[optB88-vdW//rev-vdW-DF2] reaction Mo(PhMe)2* → Mo(PhMe)* + PhMe* on Mo(110) precovered with 9.1 H per nm², periodic surface cell of 1.75 square nanometres (remark: the same calculation in rev-vdW-DF2 missed its lab check on clean surfaces' barriers; the path may rise further; any barrier to entering the layer is left out; only an estimate, as no saddle converged): transition-state energy relative to the gas-phase reactant = -0.71 eV
[optB88-vdW//rev-vdW-DF2] the reaction HCHO* → HCO* + H* on Ru(0001) precovered with 9.8 CO per nm², 1.02 nm² cell (remark: the same calculation in rev-vdW-DF2 missed its lab check on clean surfaces' barriers; any barrier to entering the layer is left out): transition-state energy relative to the gas-phase reactant = -0.65 eV
[r2SCAN+rVV10//rev-vdW-DF2] dissociation of adsorbed H2O2 into 2 adsorbed OH on Rh(111) at a Cl precoverage of 6.0 nm⁻², periodic surface cell of 1.01 square nanometres (remark: the same calculation in rev-vdW-DF2 missed its lab check on clean surfaces' barriers; the saddle has no imaginary mode on a rigid slab; any barrier to entering the layer is left out; the saddle is mainly another motion than the bond's breaking; the slab's lower magnetic state isn't used): transition-state energy relative to the gas-phase reactant = -0.75 eV
[r2SCAN+rVV10//rev-vdW-DF2] reaction CH4* → CH3* + H* on Si-terminated tetragonal MoSi2(112) precovered with 6.5 CH3 per nm², periodic surface cell of 1.24 square nanometres (remark: the same calculation in rev-vdW-DF2 missed its lab check on clean surfaces' barriers; the layer has a lower arrangement that the search missed; the surface itself rearranges; may include a further rebuilding of the surface): transition-state energy relative to the gas-phase reactant = 1.98 eV, transition-state destabilization relative to the clean surface, both energies referenced to the gas (positive = less stable) = 0.71 eV